Computed values

Within DFT (PBEsol), the band of the antisymmetric C-H stretch of CH3 bonded to N (the higher in wavenumber of 2 such; 4 modes per cell) at the reacting site after the step O-SiMe3* + SiH(NMe2)3 → O-SiH(NMe2)2* + SiMe3(NMe2) (earlier: SiMe3(NMe2) binds at O-H and loses NMe2 as HNMe2) on alpha-cristobalite SiO2 (101) surface carrying 4.9 × 10¹⁴ single silanols/cm² (simulation cell of 1.6 nm²) (remark: such values missed their lab check in r2SCAN+rVV10; the product may have lower forms) is found to have an intensity-weighted centroid of the harmonic frequencies of 3027 cm^-1.
Within r2SCAN+rVV10, the band of the skeletal bend at C bonded to three C, Pt and Ru (mixed with the C-C stretch of CH2 bonded to C and Ru; rock of CH2 bonded to C and Ru; the highest in wavenumber of 4 such; one mode per cell) at the reacting site after the step Pt(MeCp)Me3 → C9H15Pt* + H* (Pt(MeCp)Me3 dissociates at a C-H bond of the ring's methyl) on Ru(0001)-(2×2)-O (hcp hollow, 1/4 ML) (simulation cell of 1.0 nm²) (remark: such values missed their lab check in r2SCAN+rVV10; the product may have lower forms) is found to have a wave number (harmonic) of 655 cm^-1 and a vibrational wavenumber in the harmonic approximation with hydrogen exchanged for deuterium of 602 cm^-1.
Within r2SCAN+rVV10, the band of the skeletal bend at C bonded to Ni, O and Rh (mixed with the skeletal bend at Ni bonded to three C and three Rh; skeletal bend at Rh bonded to C, Ni and 9 Rh; the higher in wavenumber of 2 such; 3 modes per cell) at the reacting site after the step Ni(CO)4 → Ni(CO)3* + CO* on uncovered (111) face of rhodium (simulation cell of 1.0 nm²) (remark: such values missed their lab check in r2SCAN+rVV10; the product may have lower forms) is found to have an intensity-weighted centroid of the harmonic frequencies of 403 cm^-1.
Within DFT (PBEsol), the band of the antisymmetric Hf-O stretch of O bonded to two Hf (mixed with the bend of OH bonded to two Hf; one mode per cell) at the reacting site after the step O-H* + HfCl4 → O-HfCl3* + HCl on amorphous HfO2 surface carrying 6.7 × 10¹⁴ OH/cm² (simulation cell of 1.2 nm²) (remark: such values missed their lab check in r2SCAN+rVV10; one small patch, and a learned potential made the glass; the product may have lower forms) is found to have a wave number (harmonic) of 766 cm^-1.
The band of the antisymmetric Al-C stretch of CH3 bonded to Al (mixed with the rock of CH3 bonded to Al; the higher in wavenumber of 2 such; 2 modes per cell) at the reacting site after the step O-SiMe3* + Al2Me6 → O-Al2Me5* + SiMe4 (earlier: SiMe3(NMe2) binds at O-H and loses NMe2 as HNMe2) on hydroxylated α-Al2O3(0001) surface with 15.3 bridging OH groups per nm² (simulation cell of 1.4 nm²) was studied in DFT (PBEsol) (remark: such values missed their lab check in r2SCAN+rVV10; the product may have lower forms), where its intensity-weighted centroid of the harmonic frequencies equals 631 cm^-1.
The band of the Si-H stretch of SiH bonded to three Si (the higher in wavenumber of 2 such; 2 modes per cell) at the reacting site after the step Si-H* + Mo(NtBu)2(NMe2)2 → Si-Mo(NtBu)2(NMe2)* + HNMe2 on Si(100)-(2×1), with one H on each dimer atom (1.2 nm² cell) was studied in r2SCAN+rVV10 (remark: the product may have lower forms), where its intensity-weighted centroid of the harmonic frequencies equals 2187 cm^-1, its anharmonicity-corrected wavenumber (Morse model) equals 2111 cm^-1 and its vibrational wavenumber in the harmonic approximation with hydrogen exchanged for deuterium equals 1573 cm^-1.
Within rev-vdW-DF2, the band of the scissor of NH2 bonded to Hf and Si (one mode per cell) at the reacting site before the step N-Hf(NH2)(NMe2)2* + NH3 → N-Hf(NH2)2(NMe2)* + HNMe2 (earlier: Hf(NMe2)4 binds at N-H and loses NMe2 as HNMe2, then NH3 replaces the grafted group's NMe2 with NH2, releasing HNMe2) on NH2/NH-terminated β-Si3N4(0001) (6.0 NH2 nm⁻², 6.0 NH nm⁻²) (simulation cell of 1.5 nm²) (remark: such values missed their lab check in r2SCAN+rVV10) is found to have a wave number (harmonic) of 1535 cm^-1.
Within r2SCAN+rVV10, a gain peak (mostly the rock of CH3 bonded to N; the higher in wavenumber of 2 such) in the infrared difference spectrum (after less before, reacting groups only, field normal to the surface, 20 cm-1 line width) of the step O-H* + Hf(NMe2)4 → O-Hf(NMe2)3* + HNMe2 on AlN(10-10) with all Al on-top sites singly occupied by OH and all N on-top sites by H (simulation cell of 0.9 nm²) (remark: noisy force constants; the product may have lower forms) is found to have a wave number (harmonic) of 1273 cm^-1.